According to SevenNet-0 (machine-learned potential), SrMgSn3 [I-4m2] has a formation enthalpy of -0.37 eV atom⁻¹.